Calculated properties

* tetragonal Nd1 O2 S1 Ti1 (P4/mmm): MACE-MPA-0 (machine-learned potential) lowest optical phonon at the zone centre (negative if imaginary) -187.0 cm⁻¹
* InAl4P5 (R3m), -2% uniaxial strain along [0001]: SCAN volume 21 Å³ per atom
* monoclinic Ge7 Si5 (Cm): MACE-MPA-0 (machine-learned potential) lowest optical phonon at the zone centre (negative if imaginary) 80.81 cm⁻¹
* trigonal gallium aluminum nitride (GaAlN2) (P3m1): MACE-MPA-0 (machine-learned potential) energy of formation -1.0 eV per atom
* cubic zirconium(IV) nitride (Zr3N4) (I-43d): PBE density 4.872 g/cm³, mean distance to the nearest neighbour 2.080 Å, lattice constant a 7.660 Å, mean distance from the Zr site to its 4 nearest neighbours 2.080 Å [lab value: Zr3N4 (cubic (c-Zr3N4), I-43d): density = 7.15 g/cm³]
* trigonal Mn2 Sb2 Te5 (P-3m1), FM: LDA density of states within about 0.2 eV of the Fermi level 0.322 states/eV per atom, spin polarisation near the Fermi level 14.04 %, largest spin moment on one atom 4.138 μB
* chalcopyrite cadmium tin phosphide (I-42d): PET-OMat-S (machine-learned potential) bulk modulus 55 GPa
* monoclinic Ge2 O8 Si1 Sn1 (Pm): rigid-ion Morse (force field) lowest optical phonon at the zone centre (negative if imaginary) -126.8 cm⁻¹